Calculated properties

N-decorated O vacancy near the interface of amorphous HfO$_{2}$ on amorphous In$_{3}$GaZn$_{2}$O$_{8}$, 6.4 Å from interface 1 on the amorphous In$_{3}$GaZn$_{2}$O$_{8}$ side by HSE06 (remark: one site in one model; the defect moves or rebonds away from this site; includes a wider rearrangement of the stack; its depth differs with its charge; this method missed its lab check) -> transition level above valence band of amorphous In3GaZn2O8 (+5/+4) 1.07 eV